{"formula": "ordered Si2.5Ge0.5C2", "sg": "Cm", "xc": "DFT-PBE", "E_form [eV/atom]": 0.06}